At the DFT-r2SCAN level, an O atom (neighbours Ga at 1.85 Å (which has 4 O), Zn at 1.90 Å (4 O), Zn at 1.97 Å (4 O)) in amorphous oxide with a metal composition of In:Ga:Zn = 1:1:4 (no defects, quench #2) (remark: not checked against measurements; a learned potential made the glass) shows an initial-state O 1s binding-energy shift (relative to its element's mean in the defect-free film) of 0.27 eV.

According to DFT-r2SCAN, an O atom (bonded to 1 In and 2 Ga; 2.26 Å from the defect) at an O vacancy (charge +2; the missing O was bonded to 3 In and 1 Ga; nearest metals In at 2.2 Å, In at 2.3 Å, Ga at 2.3 Å, In at 2.7 Å and In at 3.4 Å) in a-InGaZnO₄ model prepared by cooling at 270 K/ps (remark: not checked against measurements; a learned potential made the glass; the structure isn't a minimum in HSE06; without the cell's charged background, about 0.2 eV higher per unit of positive charge; with the core hole its sign may differ) has an initial-state O 1s binding-energy shift (relative to its element's mean in the defect-free film) of 0.63 eV and an initial-state O 1s binding-energy shift (relative to the same atom without the defect) of 0.33 eV.

At the DFT-r2SCAN level, an O atom (bonded to 3 Ga; 2.84 Å from the defect) at an O vacancy holding two H (charge 0; as two H on metals; the missing O was bonded to 2 Ga and 2 Zn; nearest metals Zn at 1.8 Å, Ga at 2.0 Å, Ga at 2.1 Å, Zn at 2.3 Å and Ga at 3.3 Å) in a-Ga-Zn-O (cation ratio Ga:Zn = 5:1) (remark: not checked against measurements; a learned potential made the glass; with the core hole its sign may differ) shows an initial-state O 1s binding-energy shift (relative to its element's mean in the defect-free film) of -0.18 eV and an initial-state O 1s binding-energy shift (relative to the same atom without the defect) of 0.03 eV.

According to DFT-r2SCAN, an O atom (bonded to 1 In and 2 Ga; 3.19 Å from the defect) at interstitial H (charge -1; as H on metal; nearest metals Zn at 1.6 Å, In at 1.8 Å, In at 3.2 Å, In at 3.4 Å and Ga at 3.5 Å) in amorphous In-Ga-Zn oxide (In:Ga:Zn = 2:1:1) (remark: not checked against measurements; a learned potential made the glass; usually not the lowest form at this charge; includes a lasting rearrangement of the glass; without the cell's charged background, about 0.2 eV higher per unit of positive charge; with the core hole its sign may differ) has an initial-state O 1s binding-energy shift (relative to its element's mean in the defect-free film) of -0.06 eV and an initial-state O 1s binding-energy shift (relative to the same atom without the defect) of 0.05 eV.

According to DFT-r2SCAN, an O atom (bonded to 3 In; to 3 In and 1 Ga without the defect; 3.09 Å from the defect) at an O vacancy holding one H (charge +1; as H on metal; the missing O was bonded to 2 In, 1 Ga and 1 Zn; nearest metals In at 2.0 Å, In at 2.2 Å, Ga at 2.3 Å, Zn at 2.9 Å and Ga at 3.3 Å) in amorphous oxide with a metal composition of In:Ga:Zn = 3:1:2 (remark: not checked against measurements; a learned potential made the glass; without the cell's charged background, about 0.2 eV higher per unit of positive charge; with the core hole its sign may differ) has an initial-state O 1s binding-energy shift (relative to its element's mean in the defect-free film) of -0.98 eV and an initial-state O 1s binding-energy shift (relative to the same atom without the defect) of -0.78 eV.

At the DFT-r2SCAN level, an O atom (of a hydroxyl; neighbours Zn at 2.02 Å (which has 4 O), Ga at 2.14 Å (6 O), In at 2.28 Å (5 O); H at 0.972 Å; 0.97 Å from the defect) at interstitial H (charge +1; as a hydroxyl; nearest metals Zn at 2.4 Å, Zn at 2.5 Å, Ga at 2.6 Å, Zn at 2.7 Å and In at 2.7 Å) in amorphous oxide with a metal composition of In:Ga:Zn = 1:3:2 (remark: not checked against measurements; a learned potential made the glass; without the cell's charged background, about 0.2 eV higher per unit of positive charge; with the core hole its sign may differ) shows an initial-state O 1s binding-energy shift (relative to its element's mean in the defect-free film) of 0.89 eV and an initial-state O 1s binding-energy shift (relative to the same atom without the defect) of 1.42 eV.

At the DFT-r2SCAN level, an O atom (bonded to 3 In and 1 Zn; 2.97 Å from the defect) at an O vacancy holding one H (charge -1; as H on metal; the missing O was bonded to 1 In, 1 Ga and 1 Zn; nearest metals Ga at 1.4 Å, In at 1.8 Å, Zn at 2.2 Å, In at 3.2 Å and Zn at 3.3 Å) in amorphous oxide with a metal composition of In:Ga:Zn = 4:2:3 (remark: not checked against measurements; a learned potential made the glass; it may ionize in a larger cell; metals trap two of the electrons, and in HSE06 such forms are almost never as stable as charge +1; without the cell's charged background, about 0.2 eV higher per unit of positive charge; with the core hole its sign may differ) shows an initial-state O 1s binding-energy shift (relative to its element's mean in the defect-free film) of 0.15 eV and an initial-state O 1s binding-energy shift (relative to the same atom without the defect) of -0.18 eV.

At the DFT-r2SCAN level, an O atom (bonded to 2 In and 1 Ga; 3.08 Å from the defect) at an O vacancy holding two H (charge +2; as one H on metal and a hydroxyl; the missing O was bonded to 2 In, 1 Ga and 1 Zn; nearest metals Ga at 1.9 Å, Zn at 2.4 Å, In at 2.7 Å, In at 3.0 Å and In at 3.7 Å) in amorphous In-Ga-Zn oxide (In:Ga:Zn = 3:2:1) (remark: not checked against measurements; a learned potential made the glass; without the cell's charged background, about 0.2 eV higher per unit of positive charge; with the core hole its sign may differ) shows an initial-state O 1s binding-energy shift (relative to its element's mean in the defect-free film) of 0.45 eV and an initial-state O 1s binding-energy shift (relative to the same atom without the defect) of 0.31 eV.